Computed values

At the DFT (r2SCAN) level, near-interface Sn_Si in SiO₂/4H-SiC (polar faces) (1.2 Å into the amorphous SiO2 from interface 2, the C face, (000-1), of 4H-SiC against SiO2, at a site bonded to 1 C + 3 O) (remark: one site in one model; includes a wider rearrangement of the stack; its depth differs with its charge; the same calculation in HSE06 missed its lab check) shows a transition level above valence band of 4H-SiC (0/-1) of 1.73 eV and a transition level above valence band of 4H-SiC (-1/-2) of 2.44 eV.